DFT results

Formula & Symmetry & System & Method & Remark & Result \\
\hline
barium germanate (BaGeO$_{3}$) & #148 & - & PET-MAD-S 1.6 (machine-learned potential) & - & cell volume per atom 14.1 A^3/atom \\
InIr$_{5}$ & #189 & in the Pt$_{5}$In lattice & LDA (VWN) & - & density of electronic states g(E) within roughly 0.2 eV on either side of the Fermi level 0.968 states/eV per atom \\
titanium phosphide (TiP) & #187 & - & MACE-MPA-0 (machine-learned potential) & - & cell volume per atom 15.5 A^3/atom \\
nickel stannate (NiSnO$_{3}$) & #148 & - & B3LYP & without LO-TO splitting & highest optical phonon frequency at Γ 624 cm^-1 \\